ZrGa3 [I4/mmm], (100) surface, 5.9 Å film / DFT (PBE) / average DOS within approximately ±0.2 eV of the Fermi level 0.611 states/eV per atom
AuNiSn [I4/mmm], (001) surface plane, slab thickness = 12.5 Å / DFT-LDA / average DOS within approximately ±0.2 eV of the Fermi level 0.704 states/eV per atom
BiCrS2Br2 [Pmm2], sheet, 2 layers / rev-vdW-DF2 (remark: doubtful: differences from other cells or methods may come from unequal k-meshes, smearings or other settings) / average DOS within approximately ±0.2 eV of the Fermi level 0.239 states/eV per atom
Cu2Sb-type manganese aluminum germanide, (100) surface plane, slab thickness = 9.7 Å / rev-vdW-DF2 / average DOS within approximately ±0.2 eV of the Fermi level 0.569 states/eV per atom / spin polarization near the Fermi level -12.16 % / maximum spin magnetic moment on a single atom 2.648 μ_B
TaWS₂Te₂ [Cm] / r²SCAN+D3(BJ) / average DOS within approximately ±0.2 eV of the Fermi level 0.565 states/eV per atom
CrNiTe₂ [P3̄m1] / DFT (PBEsol) / average DOS within approximately ±0.2 eV of the Fermi level 0.720 states/eV per atom / average Fermi velocity 3.744 10⁵ m/s / spin polarization near the Fermi level 29.04 % / maximum spin magnetic moment on a single atom 3.042 μ_B
ordered TiSi₀.₅Ge₀.₅ [C2/m], (010) surface plane, slab thickness = 3.6 Å / DFT (PBE) / average DOS within approximately ±0.2 eV of the Fermi level 1.134 states/eV per atom
alpha-tungsten / DFT (PBE) / average DOS within approximately ±0.2 eV of the Fermi level 0.448 states/eV per atom / average Fermi velocity 8.004 10⁵ m/s
LaScSi [I4/mmm], (100) surface plane, slab thickness = 6.5 Å / DFT (PBE) / average DOS within approximately ±0.2 eV of the Fermi level 1.557 states/eV per atom
Hf₂ZrC₃ [Immm], (001) surface plane, slab thickness = 14.9 Å / DFT (PBE) / average DOS within approximately ±0.2 eV of the Fermi level 0.324 states/eV per atom
güggenite (MgCu₂O₃), (010) surface plane, slab thickness = 9.5 Å / DFT (PBEsol) / average DOS within approximately ±0.2 eV of the Fermi level 0.474 states/eV per atom / spin polarization near the Fermi level 1.38 % / maximum spin magnetic moment on a single atom 0.306 μ_B
ZrNiSi₂ [Pmn2₁] / DFT (PBEsol) / average DOS within approximately ±0.2 eV of the Fermi level 0.295 states/eV per atom